Simulation summary

Calculations on a defect pair of an In dopant on a Hf site and a C dopant on an O site (In_Hf–C_O) in baddeleyite-type hafnium dioxide with DFT-HSE06 (remark: the host may rearrange around C_O–In_Hf(+2)) yield a metastable transition level above valence band (+2/+1) of 3.14 eV and a metastable transition level below conduction band (+2/+1) of 2.55 eV.